Computed values

orthorhombic CoPt5 (space group No. 38), Pd on the Pt site (site 3 of 5), 1 in 30; MACE-MPA-0 (machine-learned potential); substitutional energy 0.0 eV
wolframite indium orthoniobate, Pb on the Nb site, 1 in 4; PET-OMat-S (machine-learned potential); substitutional energy 7.8 eV
rhombohedral Rh4Sc2SnZn (space group No. 166), Al on the Zn site, 1 in 4; N12 (remark: doubtful: it includes the strain energy of another functional's geometry); substitutional energy -0.9 eV
monoclinic TaTi2 (space group No. 11), Ag on the Ti site (site 1 of 8), 1 in 32; DFT-r2SCAN (remark: doubtful: the cells may differ in a second way, such as a distortion that only some of them made, so their differences needn't come from the stated change); substitutional energy 0.3 eV
ZrNi2Al5 (space group C2/m), Hf substituting for Zr, 1 in 4; vdW-DF (remark: doubtful: it includes the strain energy of another functional's geometry); substitutional energy 0.4 eV
tetragonal Al2Cu9Ge (space group No. 123), In on the Ge site, 1 in 4; vdW-DF2; substitutional energy 0.0 eV
TiSn2O6 (space group P42/mnm), N substituting for O (site 2 of 2), 1 in 24; DFT-PBEsol; substitutional energy 4.7 eV
triclinic Cl8NW2 (space group No. 2), C on the N site, 1 in 4; r2SCAN+rVV10; substitutional energy 2.2 eV
hexagonal MnNi3 (space group No. 194), Cd on the Mn site, 1 in 6; MACE-MPA-0 (machine-learned potential); substitutional energy 1.1 eV
alpha-elemental iron, substitutional Pd dopant, 1 in 32; r2SCAN+rVV10; substitutional energy -0.3 eV
orthorhombic Al2SnZr5 (space group No. 69), Ti on the Zr site (14-fold site), 1 in 20; DFT-r2SCAN; substitutional energy 0.3 eV
cubic trihafnium tetranitride, Y on the Hf site, 1 in 12; SevenNet-0+D3(BJ) (machine-learned potential); substitutional energy 1.4 eV
L12 Pt3Ti, Y on the Ti site, 1 in 8; DFT-PBEsol (remark: doubtful); substitutional energy -0.6 eV
trigonal Al5AsInN5 (space group No. 156), Si on the In site, 1 in 4; DFT-HSE06; substitutional energy -3.2 eV
monoclinic NbSb4V (space group No. 8), Ta on the Nb site, 1 in 6; optB88-vdW (remark: doubtful: it includes the strain energy of another functional's geometry); substitutional energy 0.4 eV
chalcopyrite cadmium tin diphosphide, Se on the Sn site, 1 in 8; DFT-PBEsol; substitutional energy 2.2 eV
hexagonal Ga6Rh4Y (space group No. 187), Pt on the Rh site (9-fold site), 1 in 12; PET-OMat-S (machine-learned potential); substitutional energy -0.3 eV
211 MAX phase vanadium aluminium carbide, Cr on the vanadium site, 1 in 16; DFT-HSE06; substitutional energy 2.0 eV
LaPdSn (space group Pnma), Ba substituting for La, 1 in 8; DFT-r2SCAN; substitutional energy 1.0 eV
hexagonal CrSc6Te2 (space group No. 189), I on the Te site, 1 in 6; r2SCAN+SOC (remark: doubtful: it includes the strain energy of another functional's geometry); substitutional energy 1.5 eV
wurtzite-stannite CdCu2S4Si, Pd on the Cd site, 1 in 4; PET-OMat-S (machine-learned potential); substitutional energy 1.4 eV
tetragonal Al5IrNiRu3 (space group No. 99), Pt on the Ni site, 1 in 4; r2SCAN-L (remark: doubtful: it includes the strain energy of another functional's geometry); substitutional energy -0.7 eV
L12 Ni3Sn (space group No. 221), Hf on the Sn site, 1 in 8; r2SCAN+SOC; substitutional energy -1.4 eV
cubic zinc monosulfide, Pb on the Zn site, 1 in 16; DFT-r2SCAN; substitutional energy 2.0 eV